Simulation summary

According to DLPNO-CCSD(T)/CBS//B3LYP-D4 plus ωB97M-V/SMD solvation with no outer waters, the aqueous equilibrium [B(OH)4]⁻ + C6H8O7 ⇌ [B(C6H5O7)(OH)]⁻ + 3 H2O (ligand, in any protonation state: citrate) (remark: not checked against measurements, and ωB97M-V/SMD's mean absolute error on binding constants is 9.3 log units) has a base-10 logarithm of the equilibrium constant at 25 °C of 16.2.